DFT results

When the reaction Hf(NH3)F2* → HfF2* + NH3* on Hf/N-terminated HfN(100) is calculated with r2SCAN+rVV10//rev-vdW-DF2 (remark: the same calculation in rev-vdW-DF2 missed its lab check), the activation barrier from the adsorbed reactant is 1.01 eV.
We ran HSE on a P atom occupying an Al lattice site in ordered AlSb0.75As0.25 (P-43m, cubic) (chemically ordered alloy, elemental reservoirs (Δμ_i = 0 for all species)) (remark: not checked against measurements) and found that its formation energy with Fermi level in mid gap is 2.28 eV, its most stable charge with Fermi level in mid gap is 0.00 e, its formation energy with Fermi level at valence band top (charge +2) is 1.35 eV, its formation energy with Fermi level at valence band top (charge +1) is 1.64 eV and its formation energy with Fermi level at valence band top (charge 0) is 2.28 eV.
When a Ti atom (in Br3Ti; bonded to 3 Br, and to O and 2 Ru of the surface) of reacted TiBr4 (split into Br3Ti (on O and Ru) and Br (on Ru)) on Ru(0001), with a quarter layer of O in hcp hollows (2×2) (coverage 0.99 per nm²) is calculated with PBEsol ΔSCF on r2SCAN+rVV10 geometries (remark: its lab check passed, but had no case like this; its calibration, in a metal, may not carry over; other products may be lower; less sure for a transition metal in a compound), the core-level Ti 2p3/2 binding energy (from the Fermi level, calibrated to one measured line) is 455.01 eV.
We ran optB88-vdW on rev-vdW-DF2 geometries on an ordered monolayer of the alkene C20H40 (Si-H* + R-CH=CH2 → Si-CH2CH2R*, R = octadecyl) on (110)-oriented silicon passivated with one hydrogen atom on each topmost atom (remark: this kind of calculation missed its lab check) and found that its packing density with the lowest energy per molecule (out of 3.19 and 4.79) is 4.79 molecules/nm².
We ran r2SCAN+rVV10 on the reaction H2O(g) → O(surface) + H2(g) on InP(110) + 8.2 O/nm² (adsorbed on the bare surface) (1.47 nm² supercell) (remark: this method missed its lab check on metals; a rebuilt layer, which a real surface needn't reach) and found that its mean reaction energy (from zero up to this coverage) is -0.62 eV.
When the reaction in water in which HO2⁻ retains its O–O bond while cleaving the Al–O bond of an Al(OH)2(H2O)-OAl(OH)2(H2O) cluster used to model Al2O3 (extra explicit waters: 3, etchant: 1 M, path: new group binds to the metal first) is calculated with ωB97M-V/C-PCM//B3LYP-D4 (remark: this method missed its lab check; the metal has fewer neighbors than in many solids, so may react far more easily than its film; the metal may hold too few waters; ωB97M-V's barriers on metals are below measured ones; forms with a further bridge, which can be much lower, were left out), the Gibbs energy barrier at 25 °C (largest rise from the reactants or any minimum reached first) is 42.6 kJ/mol and the log10 of the Eyring rate per bond in s⁻¹ (25 °C, 1 mol/L of etchant) is 5.3.
We ran r2SCAN+rVV10 on one CO molecule in vitreous GeSe2 (at rest in the lowest-energy site of one cell, centered 1.74 Å from the nearest atom of the pristine glass, shortest contact C–Se 3.22 Å) (remark: a learned potential made the glass; counted from a lower form of the glass) and found that its harmonic wavenumber of the guest with the glass held still (highest mode) is 2150 cm-1, its harmonic wavenumber of the guest with the glass held still (2nd highest mode) is 150 cm-1, its harmonic wavenumber of the guest with the glass held still (3rd highest mode) is 130 cm-1, its harmonic wavenumber of the guest with the glass held still (4th highest mode) is 100 cm-1, its harmonic wavenumber of the guest with the glass held still (5th highest mode) is 60 cm-1 and its harmonic wavenumber of the guest with the glass held still (6th highest mode) is 50 cm-1.
When the gas-phase ligand exchange Ti(N(CH3)2)4 + SiH(CH3)3 → TiH(N(CH3)2)3 + Si(CH3)3(N(CH3)2) is calculated with transition-state theory with Eckart tunneling on ωB97M-V//ωB97X-D3(BJ) (remark: not checked against measurements; a lower saddle may exist), the log10 of the reaction probability per collision (100 °C, high-pressure limit) is -17.7, the log10 of the reaction probability per collision (200 °C, high-pressure limit) is -15.5, the log10 of the reaction probability per collision (300 °C, high-pressure limit) is -14.1 and the log10 of the reaction probability per collision (400 °C, high-pressure limit) is -13.1.
When a surface Zn atom (bonded to 2 F and 3 O; 1.3 Å below the adsorbate-free surface's top heavy atom) beside reacted XeF2 (split into FXe (on O) and F (on Zn)) on fluorinated wurtzite ZnO(10-10), with 11.9 F per nm² (coverage 0.75 per nm²) is calculated with r2SCAN+rVV10 (remark: the surface is metastable, as it has a lower form; other products may be lower), the bond length Zn-F is 1.96 Å, the shortest bond length Zn-O is 2.11 Å and the longest bond length Zn-O is 2.25 Å.
We ran r2SCAN+rVV10 on the reaction Si-CH3 + H2S → Si-SH + CH4 of one molecule with one Si-CH3 bond in OSG (SiCOH) with one methyl group per three Si atoms (modeled as Si30C10O55H30) (once the molecule has reacted with one 1.83 Å bond taken as typical, where the attacked silicon was bonded to 3 O and 1 C and the departing carbon to 3 H and 1 Si, making angles of 110°, 111° and 112° with the bond) (remark: the glass is a bond-switching model) and found that its distance from the attacked Si to the molecule's S is 2.11 Å.
When V_O near the m-HfO2(001)/a-SiO2 interface (2.2 Å into the amorphous SiO2 from interface 1, total charge 0, reaction: among the atoms of Si-Si + HCl, a step that breaks Si-Si and Cl-H and forms Hf-Cl, Hf-O, Si-Cl, Si-O and Si-H) is calculated with r2SCAN+rVV10 (remark: one path at one site in one model; not checked against measurements), the reaction energy (final less initial state) is -2.22 eV.
We ran r²SCAN on a Ga atom (bonded to 5 O; to 4 O without the defect; 3.76 Å from the defect) at an O vacancy (charge 0; the missing O was bonded to 3 Ga; nearest metals Ga at 1.4 Å, Ga at 1.7 Å, Ga at 2.1 Å, Ga at 3.1 Å and Ga at 3.6 Å) in amorphous In-Ga oxide (In:Ga = 1:5) (remark: not checked against measurements; a learned potential made the glass; with the core hole its sign may differ) and found that its initial-state Ga 1s binding-energy shift (relative to its element's mean in the defect-free film) is -0.26 eV and its initial-state Ga 1s binding-energy shift (relative to the same atom without the defect) is -0.01 eV.